Simulation summary

According to PBEsol, Sn_Al (site 1 of 3) in GaAl3N2As2 (No. 6) (1 out of 12) has an average DOS within approximately ±0.4 eV of the Fermi level of 0.105 states/eV per atom.

At the MS-PBEl level, La2Co5B4 (No. 69) shows an average DOS within approximately ±0.4 eV of the Fermi level of 0.427 states/eV per atom.

At the TM level, La substituting for Mo (site 1 of 2) in MoN (P63/mmc) (1 in 16) shows an average DOS within approximately ±0.4 eV of the Fermi level of 0.399 states/eV per atom.

At the LDA level, TaRhNi4 (F-43m) shows an average DOS within approximately ±0.4 eV of the Fermi level of 1.090 states/eV per atom.

According to BEEF-vdW, Hg_In in Au2CuIn (No. 119) (1 out of 9) has an average DOS within approximately ±0.4 eV of the Fermi level of 0.289 states/eV per atom.

According to HSE06, Ru_Mn in MnGa4 (No. 166) (1 out of 6) has an average DOS within approximately ±0.4 eV of the Fermi level of 0.223 states/eV per atom, a spin polarization near the Fermi level of 6.19 %, a total spin moment ms of the cell of 0.407 Bohr magnetons and a largest atomic spin magnetic moment of 2.776 Bohr magnetons.

At the SG4 level, Pd5Au (No. 12) shows an average DOS within approximately ±0.4 eV of the Fermi level of 1.618 states/eV per atom.

According to HSE06, a neutral Pd interstitial in Pd3Sb2 (Ibam) (30-atom cell) has an average DOS within approximately ±0.4 eV of the Fermi level of 0.321 states/eV per atom.